formula & system & method & remark & NQCC C_Q for ¹⁷O [MHz] & η$_Q$ \\
\hline
low-density a-InGaZnO$_4$ (ρ = 4.75 g/cm³) & O atom (bonded to 1 In, 1 Ga and 1 Zn at 1.80 to 2.11 Å), quenched sample no. 8, free of defects & DFT-r2SCAN & such values missed their lab check; a learned potential made the glass & 4.03 & 0.13 \\